* Rb2MgI4 in I4/mmm: DFT-r2SCAN density 3.784 g/cm³, mean distance to the nearest neighbour 3.128 Å, lattice constant a 5.817 Å, lattice constant c 18.23 Å, mean distance from the Rb site to its 9 nearest neighbours 3.957 Å
* ReInAl2 in I4/mmm, on the lattice of MnInAl2: r2SCAN-L density of states within about 0.2 eV of the Fermi level 0.563 states/eV per atom, mean Fermi velocity 3.487 10⁵ m/s